First-principles data

| Formula | Symmetry | Case | Method | Remark | Result |
|---|---|---|---|---|---|
| HfZrO4 | Pc | La on Hf's site next to Y on Hf's site, polar orthorhombic phase, Hf and Zr in alternate (001) planes, charge 0 | r²SCAN | - | O Bader charge (one atom, 4.2 Å from the defect center) -1.34 e; Zr Bader charge (one atom, 4.8 Å from the defect center) 2.65 e; O Bader charge (one atom, 5.4 Å from the defect center) -1.34 e; O Bader charge (one atom, 6.5 Å from the defect center) -1.30 e |
| wurtzite GaN | P63mc | Be on Ga's site next to a vacancy of N, net spin 1 μB at charge +1 and 0 μB at charge 0 | DD-r2SCAN + one-dimensional multiphonon theory with HSE06 coupling | one charge is never the lowest (negative U); other routes probably dominate; such values missed their lab check badly, and real capture can be far faster | σ$_n$ (direct multiphonon, 300 K, q = +1) 2.2e-19 cm² |
| β-silicon nitride | P6$_3$/m, hexagonal | Ge atom occupying a Si lattice site neighboring a Hf atom occupying a Si lattice site, total magnetic moment 0 μB for q = 0 and 1 μB for q = -1 | r²SCAN | one charge is never the lowest (negative U); the pair isn't bound at some charges; such barriers missed their lab check, and real ones can be far lower | classical e⁻ capture barrier (CCD curve crossing, q$_{initial}$ = 0) 0.00 eV; Marcus activation energy for electron capture by the defect in charge state 0 0.00 eV; height of the crossing point above the initial-state minimum in the configuration coordinate diagram, hole capture at q = -1 1.93 eV; Marcus barrier for hole capture in charge state -1 2.32 eV |
| 4H-silicon carbide | - | Ta atom occupying a C lattice site, 4H, C(k) site, q = +2, 1 unpaired electron, off-center Ta, phonon-carrier scattering neglected, directionally averaged | PBEsol (partly with r2SCAN force constants) + T-matrix and Boltzmann transport | the same calculation in r2SCAN missed its lab check on dopants that give free carriers; the defect's scattering is probably a little low; leaves out scattering by the defect's spin or reorientation; from a small supercell, whose images affect the defect strongly | defect density required to reduce the lattice thermal conductivity by 10% at room temperature 7.5e+17 cm⁻³; defect density required to reduce the lattice thermal conductivity by 50% at room temperature 1.3e+19 cm⁻³ |
| Ta2C | P-3m1 | Ir on C's site, rich limits set by the pure elements or spontaneous vacancies, ignoring other compounds | optB86b-vdW on r2SCAN geometries | not checked against measurements | defect formation energy of dissolved Ir, Ta-rich chemical potentials, bulk Ir reference 4.47 eV; defect formation energy of dissolved Ir, C-rich chemical potentials, bulk Ir reference 6.45 eV |
| interstitial O in amorphous In-Ga-Zn oxide (In:Ga:Zn = 2:1:2) | - | at a site where it rests at charge 0 as a peroxide ion, with O bonded to Ga at 2.12 Å, In at 2.23 Å, and O bonded to Ga at 1.94 Å, Zn at 1.97 Å | HSE06 (relaxed in HSE06) | a learned potential made the glass; not checked against measurements, and a related check on crystals missed; the RPA puts such levels lower in energy; one site in one model; the glass itself moved as HSE06 relaxed it | E$_c$ − ε(0/2−) 0.99 eV |
| InAlP2 | P-4m2 | Ti on Al's site | DD-RSH-CAM | this method missed its lab check on levels | E$_{ZPL}$ (hole capture, initial charge -1) 1.69 eV; reorganisation energy λ for hole capture by a centre of charge -1 0.17 eV; average vibrational quantum for hole capture by a center of charge -1 37 meV; lower bound to the Huang-Rhys S factor for hole capture at a centre in charge state -1 4.6; classical energy barrier for hole capture by multiphonon emission at charge -1 3.39 eV; PL peak position for radiative hole capture by the -1 charge state 1.52 eV |
| α-Al$_2$O$_3$(0001) (hydroxylated, bridging OH: 15.3 nm⁻²) | - | band of the C-C stretch of CH bonded to two C and Hf (mixed with the bend of CH bonded to two C and Hf; C-C stretch of CH3 bonded to C; the highest in wavenumber of 4 such; one mode per cell) at the reacting site after the step O-H* + Hf(MeCp)2Me(OMe) → O-Hf(MeCp)2(OMe)* + CH4, in-plane cell area of 1.4 nm² | GGA-PBEsol | not checked against measurements; the product may have lower forms | infrared band strength per cell for out-of-plane polarisation 0.0 km/mol |
| Ge–Si bond cleavage in Ge(SiH$_3$)(OH)F-SiH$_3$ (a cluster model of SiGe) by HF in aqueous solution | - | explicit solvation by 3 further H2O, 1 mol dm⁻³ etchant, by an associative mechanism | ωB97M-V/SMD//B3LYP-D4 | this method missed its lab check; the change with temperature is unreliable; ωB97M-V's barriers for Ge and SiGe are far above those from measured etch rates | effective activation Gibbs energy at 80 °C (maximum rise above the lowest preceding minimum, reactants included) 167.7 kJ/mol; log₁₀(k$_{TST}$/s⁻¹) per bond (80 °C, [etchant] = 1 M) -11.9 |
| TaSi2 | P6222 | Ir on Si's site, rich limits set by the pure elements or spontaneous vacancies, ignoring other compounds | RPBE on r2SCAN geometries | not checked against measurements | defect formation energy of dissolved Ir, Ta-rich chemical potentials, bulk Ir reference 0.11 eV; defect formation energy of dissolved Ir, Si-rich chemical potentials, bulk Ir reference 0.77 eV |
| Pca2_1 ZrO$_2$ (011) slab in vacuum (8 cation layers) | - | polar c axis, 1×2 supercell, 3 OH⁻ adsorbed on the positive surface and as many H⁺ on the negative surface per 76 Å² cell | r2SCAN+rVV10 | not checked against measurements; includes the effect of the field from its faces' net charge; the bare film is only metastable; it may have no barrier to the lower form; only metastable | reaction energy relative to the bare film per pair of charges added to the surfaces, with uptake of H$_2$O (negative if favorable) -2.591 eV |
| non-crystalline TiSi$_2$O$_6$ | - | reaction Ti-O + NH3 → Ti-NH2 + H-O of one molecule with one Ti-O bond, bond with min. E$_{TS}$ among those tested | r2SCAN on r2SCAN+rVV10 geometries | barely checked against measurements; a learned potential made the glass; probably about 0.2 eV too low, to judge by coupled cluster on molecules; the search is unsure in glasses with a metal; a higher saddle may lie on the way | activation energy E$_a$ from the lowest-energy pre-reaction state at the bond 1.01 eV |
| Si-Cl scission by HF$_2$⁻ (aq., Si(SiH$_3$)$_3$-Cl cluster for post-halogen-etch Si) | - | 1 further explicit water, etchant at 1 mol/L, associative path | r2SCAN-D4/SMD//B3LYP-D4 | this method missed its lab check; with so few waters the barrier may be far off | effective activation Gibbs energy at 25 °C (maximum rise above the lowest preceding minimum, reactants included) 20.7 kJ/mol; log₁₀(k$_{TST}$/s⁻¹) per bond (25 °C, [etchant] = 1 M) 9.2 |
| orthorhombic titanium disilicide | Fddd, orthorhombic | free-standing (111) slab, 1.24 nm thick,, a < b < c setting, 20 atomic layers, Si-terminated on both faces with the cut 0.28 Å above the next Si layer, ordered O adlayer of 4.4 atoms/nm² on the top face | r²SCAN | not checked against measurements; partly reconstructed from the ideal cut; for the clean film: partly reconstructed from the ideal cut | surface binding energy per adsorbed O atom with respect to ½ O$_2$ (negative if favourable, not ZPE-corrected) -3.85 eV |
| amorphous InGaZnO$_4$ (a-InGaZnO$_4$) | - | O atom (bonded to 1 Ga and 2 Zn; 2.86 Å from the defect) at an O vacancy with one H 4.0 Å away (charge -1; as H on metal; the missing O was bonded to 1 In, 1 Ga and 1 Zn; the metals nearest to the vacant site are Ga at 1.4 Å, In at 1.7 Å, Zn at 2.2 Å, Zn at 3.3 Å and In at 3.5 Å) | r²SCAN | not checked against measurements; a learned potential made the glass; metals trap two of the electrons, and in HSE06 such forms are almost never as stable as charge +1; without the cell's charged background, about 0.2 eV higher per unit of positive charge; with the core hole its sign may differ | ΔE$_B$(O 1s, initial state) with respect to the pristine-film O average -0.20 eV; O 1s binding energy shift in the initial-state approximation, relative to the same atom without the defect 0.01 eV |
| bare (0001)-oriented Ru | - | band of the C-C stretch of CH3 bonded to C (2 modes per cell) at the reacting site before the step ZnEt* → Zn* + Et* (earlier: ZnEt2 dissociates at its bond to Et), in-plane cell area of 1.0 nm² | GGA-PBEsol | - | average length of the stretching bonds 1.527 Å |